DFT results

| formula | case | method | remark | segregation energy from the ninth to the third atomic layer (between the dimer rows), negative if favourable [eV] | energy change on moving the atom from the ninth to the fourth layer, between dimer rows [eV] | ΔE(9→6), negative when favorable [eV] |
|---|---|---|---|---|---|---|
| clean Si(001)-(2×1) with a top layer of Sb | neutral Bi atom on Si's site, 2.36 nm² cell | rev-vdW-DF2//r2SCAN+rVV10 | r2SCAN+rVV10 missed its lab check | -0.21 | -0.15 | -0.03 |